| Compound | Symmetry | System | Functional | Remark | Result | observed |
|---|---|---|---|---|---|---|
| L12 Au$_3$Ni | No. 221 | (111) face, 6.8 Å thin film | EAM (force field) | - | surface energy 1.04 J/m² | - |
| stage-2 C$_{12}$Li | - | - | r²SCAN | doubtful: it includes the strain energy of another functional's geometry | energy of formation -0.12 eV per atom | - |
| ZrWC2 | P-6m2 | - | PBEsol | - | density of states within about 0.2 eV of the Fermi level 0.644 states/eV per atom; mean Fermi velocity 3.094 10⁵ m/s | - |
| HgS$_2$Zn | No. 186 | (10-10) face, 3.4 Å thin film | HSE06 | - | electron affinity 3.66 eV | - |
| Hf$_2$N$_2$S | No. 194 | (11-20) face, 7.1 Å thin film | PBEsol | - | electron affinity 4.37 eV | - |
| 1T-SSeTi | No. 156 | isolated sheet, 5-layer | r2SCAN+SOC | - | work function 5.59 eV | - |
| CoFe$_2$O$_4$ | No. 227 | - | MACE-MPA-0 (machine-learned potential) | - | volume 11.4 Å³ per atom | - |
| BiSbS3 | P21/m | sheet, 2 layers | optB88-vdW | - | electron affinity 5.50 eV | - |
| AsGaIn$_3$P$_3$ | No. 1 | - | PET-OMat-S (machine-learned potential) | - | volume 25.8 Å³ per atom | - |
| AsNa$_6$PS$_4$Se$_4$ | No. 1 | - | revTPSS | doubtful: it includes the strain energy of another functional's geometry | energy of mixing from Na3PS2Se2 and Na3AsS2Se2 in the P21 structure 1.033 meV/atom | - |
| AlAsGa$_2$Sb$_2$ | No. 156 | Cd substitutional on Al, 1 of 4 replaced | PET-OMAD-S (machine-learned potential) | - | substitution energy 0.83 eV | - |
| CoFeNi | No. 44 | neutral Fe monovacancy, 27-atom supercell | r²SCAN | - | density of states within about 0.4 eV of the Fermi level 0.816 states/eV per atom; spin polarisation near the Fermi level -66.23 %; largest spin moment on one atom 2.891 μB | - |
| O$_{13}$Pb$_4$Sb$_2$Sn$_2$ | No. 44 | - | PBEsol0 | - | calculated band gap 3.01 eV | - |
| Se | No. 152 | - | PBE+D3(BJ) | - | lattice constant a 4.065 Å; lattice constant c 5.133 Å | a = 4.366, c = 4.959 Å (grey hexagonal) |
| C$_2$GeTa | No. 186 | - | PET-OMAD-S (machine-learned potential) | - | volume 13.1 Å³ per atom | - |
| TeO2 | P43212 | (001) surface, 5.6 Å film | MACE-MPA-0 (machine-learned potential) | - | surface energy 0.72 J/m² | - |
| AlInO$_3$ | No. 9 | (010) face, 9.1 Å thin film | HSE06 | - | calculated smallest direct gap 3.683 eV | - |
| GeNi$_2$ | No. 62 | (001) face, 14.6 Å thin film | PBE | - | work function 4.48 eV | - |
| Al$_3$Hg$_2$InSe$_8$ | No. 5 | - | PBE+D3 | - | mean electron mass 0.15 electron masses | - |
| PbSiSn$_2$ | No. 25 | In substitutional on Pb, 25% In doping | PBEsol | - | density of states within about 0.4 eV of the Fermi level 0.201 states/eV per atom | - |
| C$_3$Ta$_2$Zr | No. 164 | Sc substitutional on Zr, 1 of 4 replaced | r²SCAN | - | substitution energy -0.11 eV | - |
| CuLiO$_2$ | No. 12 | (100) face, 12.5 Å thin film | PBEsol | - | surface energy 0.25 J/m² | - |
| SnGe3 | R3m | - | PBE | doubtful: it includes the strain energy of another functional's geometry | energy of formation 0.05 eV per atom | - |
| Zr2CN | P-3m1 | neutral C vacancy (site 1 of 2), 36-atom cell | PBE | - | density of states within about 0.4 eV of the Fermi level 0.276 states/eV per atom | - |
| BiIn$_2$ | No. 187 | (11-20) face, 13.6 Å thin film | PBE | - | work function 3.64 eV | - |
| BaHfZn$_2$ | No. 123 | - | PET-MAD-S 1.6 (machine-learned potential) | - | shear modulus (Hill average) 25.01 GPa; Young's modulus (Hill average) 65.23 GPa; elastic constant C11 75.29 GPa; elastic constant C12 49.39 GPa; elastic constant C13 40.29 GPa; elastic constant C33 89.63 GPa | - |
| Mg$_4$O$_8$SiSn | No. 10 | - | PBE | - | lattice constant a 5.124 Å; lattice constant b 2.973 Å; lattice constant c 9.482 Å | - |
| N$_3$Nb$_2$V | No. 187 | - | LDA | - | density of states within about 0.4 eV of the Fermi level 0.214 states/eV per atom | - |
| WSeTe | P-6m2 | Bi substituting for W (next to 6 Te), under -0.5% of biaxial strain in the (0001) plane, 1 in 8 | rVV10 | doubtful: it includes the strain energy of another functional's geometry | substitution energy 1.90 eV | - |
| GaInS$_2$ | No. 31 | (100) face, 5.7 Å thin film | WC | - | ionization potential 5.49 eV | - |
| AlCuIn | No. 216 | (110) face, 10.8 Å thin film | PBE | doubtful | density of states within about 0.2 eV of the Fermi level 0.337 states/eV per atom | - |
| Hf$_3$Se$_8$Zr | No. 12 | - | PBE | - | calculated widest gap near the Fermi level 0.245 eV; calculated gap between filled and empty levels 0.245 eV | - |